1. BaSrNiWO6 (space group P4/nmm): r2SCAN+U volume 12.8 A^3/atom